{"compound": "gas-phase dissociation GaMePh → GaMe + Ph", "method": "PBE0-D3(BJ)//ωB97X-D3(BJ)", "remark": "not checked against measurements", "dissociation energy at 0 K [eV]": 1.88}
{"compound": "SiO₂ (amorphous, 4.1 surface OH per nm²)", "system": "N atom (in C6H16NSi; bonded to 2 C and Si; accepting an H bond from O) of the adsorbed product of the step O-H* + SiMe3(NEt2) → O-SiMe2(NEt2)* + CH4, coverage 0.69 per nm²", "method": "r2SCAN on r2SCAN+rVV10 geometries", "remark": "one small patch, and a learned potential made the glass; the surface is metastable, as it has a lower form; the product may have lower forms", "Bader atomic charge q(N) in the electronic ground state [e]": -1.51, "q_Bader(N) with the core hole (hole charge included) [e]": -1.32, "increase in the adsorbate's Bader electron population with the core hole (an overestimate of the charge transfer)": 0.12}
{"compound": "N₂H₄/Si(100)-(2×1) with NH₂ and H on opposite ends of each dimer and every NH₂ on the same side of the row", "system": "coverage 0.85 per nm², intact", "method": "rev-vdW-DF2//r2SCAN+rVV10", "remark": "not checked against measurements", "adsorption energy (negative if bound) [eV]": -0.47}
{"compound": "a-In–Ga–Zn–O with cation ratio In:Ga:Zn = 2:3:1", "system": "O atom (neighbours Ga at 1.84 Å (which has 4 O), In at 2.12 Å (4 O), In at 2.24 Å (6 O); 3.26 Å from the defect) at an O vacancy (charge +1; the missing O was bonded to 2 In and 1 Ga; nearest metals In at 1.7 Å, Ga at 1.8 Å, In at 2.5 Å, Ga at 2.9 Å and Zn at 3.0 Å)", "method": "r²SCAN", "remark": "not checked against measurements; a learned potential made the glass; this form is never the stable one in HSE06", "contact hyperfine parameter for O-17 [MHz]": -45.4, "smallest-magnitude principal value of the ¹⁷O hyperfine tensor [MHz]": -30.9, "principal value of A(¹⁷O) with the second-largest magnitude [MHz]": -30.9, "largest-magnitude principal value of the ¹⁷O hyperfine tensor [MHz]": -74.4}
{"compound": "AlN(10-10), with one F on each top Al and one H on each top N", "system": "etch step *AlF + HF(g) → *AlF-F + H (on 1 N) (HF splitting its H-F bond), 0.93 nm² cell", "method": "r2SCAN+rVV10", "zero-point vibrational energy (ZPVE) correction to the pre-reaction adsorption energy [eV]": 0.07, "zero-point energy difference, product minus isolated reactants [eV]": 0.10}
{"compound": "fluorite-type CoSi2", "space_group": "Fm-3m", "system": "Cr on Co's site", "method": "r²SCAN", "remark": "not checked against measurements", "dE_f/dε for uniaxial stress ∥ [100] (ε > 0 in tension, max. over orientations) [meV/%]": 50}
{"compound": "amorphous Si3N4 with 4.3 NH2 and 4.3 NH per nm²", "system": "etch step (*N)3SiF + HF(g) → (*N)2SiF2 + *NH (HF breaking the Si-N back bond), at the Si that starts bonded to F at 1.60, N at 1.73, N at 1.76 and N at 1.78 Å, whose 1.78 Å bond breaks, 1.16 nm² cell", "method": "r2SCAN+rVV10", "remark": "its edge-sharing tetrahedra may be unusually reactive; one patch of a glass that a learned potential made; one site of one small amorphous model; the surface is metastable, as it has a lower form", "length of the newly formed Si–F bond in the product [Å]": 1.59, "length of the newly formed N–H bond in the product [Å]": 1.01}
{"compound": "Cu(111) (clean) vs. a-TiO₂ (4.1 OH nm⁻²)", "system": "initial uptake of HfCl4 after the inhibitor butylphosphonic acid (100 Pa; a layer with a one-molecule gap in each cell wherever it stays), precursor at 10 Pa", "method": "transition-state theory on optB88-vdW//r2SCAN+rVV10 (no better than guessing on published processes)", "remark": "r2SCAN+rVV10 missed its lab check on sticking probabilities; first steps on ideal surfaces, not a film's selectivity; one patch of a glass that a learned potential made; this approach missed its lab check on selectivity; uptake on Cu(111) is rough; uptake on TiO2 may be too high", "log10 of the uptake selectivity for Cu(111) over TiO₂ (ratio of rates) at 150 °C": -10.4, "log10 of the uptake selectivity for Cu(111) over TiO₂ (ratio of rates) at 250 °C": -9.2, "log10 of the uptake selectivity for Cu(111) over TiO₂ (ratio of rates) at 350 °C": -8.4}
{"compound": "2H-WS₂", "system": "Hf_W", "method": "r2SCAN+rVV10 with HSE06 band edges", "maximum stable charge state, q_max [e]": 0.00, "lowest stable net charge [e]": -2}
{"compound": "Heusler Cu₂HfAl", "space_group": "Fm-3m", "system": "(001) top surface, current along [110], single crystal with fully diffuse surfaces", "method": "r2SCAN + a Boltzmann size-effect model", "remark": "not checked against measurements; its bulk resistivity comes from a calculation that missed its lab check", "electrical resistivity at T = 295 K for a square cross-section interconnect line with 5 nm width [uOhm cm]": 39.0, "electrical resistivity at T = 295 K for a square cross-section interconnect line with 10 nm width [uOhm cm]": 25.1, "electrical resistivity at T = 295 K for a square cross-section interconnect line with 20 nm width [uOhm cm]": 18.5}
{"compound": "4H-SiC", "system": "Ru_Si, 4H polytype, hexagonal (h) Si site, neutral, 1e20 defects/cm³, averaged over directions", "method": "PBEsol (partly with r2SCAN force constants) + T-matrix and Boltzmann transport", "remark": "the same calculation in r2SCAN missed its lab check; from a small supercell, whose images affect the defect strongly", "phonon thermal conductivity at 200 K [W m⁻¹ K⁻¹]": 252, "phonon thermal conductivity at 400 K [W m⁻¹ K⁻¹]": 123, "phonon thermal conductivity at 600 K [W m⁻¹ K⁻¹]": 85.4}
{"compound": "third transition state in the aqueous cleavage of the Ge-H bond of GeH(GeH3)2-H (a cluster model of germanium) by water (helped by ethylenediamine)", "system": "3 further explicit waters, etchant at 1 mol/L, associative path; at this point: H transfer", "method": "B3LYP-D4/C-PCM", "Ge–H distance to the leaving group [Å]": 5.681, "imaginary frequency magnitude [cm⁻¹]": 1174}
{"compound": "reaction MoO(PhEt)* → MoO* + PhEt* on Mo(321)", "system": "PhEt: ethylbenzene", "method": "r2SCAN+rVV10//rev-vdW-DF2", "remark": "this method puts whole depositions too far uphill", "reaction energy at infinite separation of the adsorbed species [eV]": 0.05}
{"compound": "formation of the MoF₂Cl₂⁺/Cl⁻ ion pair in electron collisions with free MoF₂Cl₃ molecules", "method": "ωB97M-V//ωB97X-D3(BJ)", "remark": "not checked against measurements", "reaction threshold energy from thermochemistry at 0 K [eV]": 7.76}
{"compound": "low-density a-InGaZnO₄ model with ρ = 5.53 g·cm⁻³", "system": "O atom (bonded to 1 In and 2 Ga; 3.60 Å from the defect) at interstitial H (charge -1; as a hydroxyl; nearest metals Ga at 2.4 Å, Zn at 2.5 Å, Zn at 2.5 Å, Zn at 2.9 Å and Ga at 3.1 Å)", "method": "r²SCAN", "remark": "not checked against measurements; a learned potential made the glass; it may ionize in a larger cell; metals trap two of the electrons, and in HSE06 such forms are almost never as stable as charge +1; includes a lasting rearrangement of the glass; without the cell's charged background, about 0.2 eV higher per unit of positive charge; with the core hole its sign may differ", "ΔEB(O 1s, initial state) with respect to the pristine-film O average [eV]": 0.29, "defect-induced initial-state shift in the O 1s binding energy of the same atom [eV]": 0.07}
{"compound": "alpha-Al₂O₃", "space_group": "R-3c", "system": "Alᵢ, charge 0, spin 1/2, about C3 symmetry, nucleus: O with 3 Al at 1.75 to 1.80 Å, 2.94 Å from the atom with the most spin, mean of 3 alike", "method": "PBEsol on HSE06 geometries", "remark": "the state is in doubt; the sign means little, as η is near 1", "e²qQ/h for ¹⁷O [MHz]": -3.11}
{"compound": "SiN(CH₃)₂/C54-TiSi₂(131) (Si/Ti-terminated, axis convention a < b < c)", "method": "r2SCAN+rVV10//rev-vdW-DF2", "remark": "the same calculation in rev-vdW-DF2 missed its lab check", "ΔEf [CH₄(g)/NH₃(g)/SiH₄(g)/H₂(g) reference] [eV]": -0.01}
{"compound": "GaN in the P63mc structure containing 9.2×10²⁰ cadmium impurities per cubic centimeter on 2.08% of the gallium lattice positions", "system": "periodic array of neutral dopants, at the undoped r2SCAN lattice, no spin-orbit coupling", "method": "r²SCAN", "remark": "not checked against measurements", "penetration of the Fermi level into the valence band of the impurity-free host with as many holes in a uniform negative background [eV]": 0.133}
{"compound": "TaC", "space_group": "Fm-3m", "system": "Ti randomly substituted for Ta, 2.9 per 100 lattice sites, or 6% of the Ta sites", "method": "LDA on PBEsol geometries", "density of states at the Fermi level [states/(eV atom)]": 0.31}
{"compound": "gas-phase reaction Ti(OMe)3(OiPr) → TiH(OMe)3 + Me2CO", "method": "transition-state theory on CCSD(T)//PBE0-D3(BJ)", "remark": "not checked against measurements; the saddle lies below the separated products", "log10 of the first-order rate coefficient at the high-pressure limit, in s⁻¹, at 200 °C": -8.7, "log10 of the first-order rate coefficient at the high-pressure limit, in s⁻¹, at 300 °C": -4.8, "log10 of the first-order rate coefficient at the high-pressure limit, in s⁻¹, at 400 °C": -2.1}
{"compound": "HCHO adsorbed on Al-terminated γ-TiAl(110)", "method": "rev-vdW-DF2", "change in zero-point energy upon adsorption [eV]": 0.09, "sum of net atomic Bader charges over the adsorbate [e]": -1.60, "adsorption-induced work function shift Δφ for a surface area of 1.37 nm² per adsorbate [eV]": -0.18, "highest adsorbate normal-mode frequency (harmonic approximation) [cm⁻¹]": 2963}
{"compound": "zinc-blende BP", "space_group": "F-43m", "system": "As on P's site, neutral, 1e20 defects/cm³", "method": "PBEsol (partly with r2SCAN force constants) + T-matrix and Boltzmann transport", "remark": "the same calculation in r2SCAN missed its lab check", "phonon thermal conductivity at 200 K [W m⁻¹ K⁻¹]": 338, "phonon thermal conductivity at 400 K [W m⁻¹ K⁻¹]": 152, "phonon thermal conductivity at 600 K [W m⁻¹ K⁻¹]": 105}
{"compound": "RhTe", "space_group": "P63/mmc", "system": "r2SCAN structure", "method": "LAK", "specific Sharvin conductance, (0001) plane [×10¹⁵ S/m²]": 0.904, "specific Sharvin conductance, (10-10) plane [×10¹⁵ S/m²]": 0.628, "specific Sharvin conductance, (11-20) plane [×10¹⁵ S/m²]": 0.643, "specific Sharvin conductance, (10-11) plane [×10¹⁵ S/m²]": 0.691}
{"compound": "bare cubic TaN(100), distorted", "system": "reaction H2 → H* + H* (with one H going to the surface's N), 1.54 nm² cell, gas at 10 Pa", "method": "transition-state theory on rev-vdW-DF2//r2SCAN+rVV10", "remark": "r2SCAN+rVV10 missed its lab check on barriers; a structure isn't fully relaxed; its electronic state is in doubt; the ideal slab's distortion is peculiar to this cell; with estimated vibrations", "log10 of the surface reaction rate constant relative to the adsorbed state, k in s⁻¹, T = 250 °C": 7.0}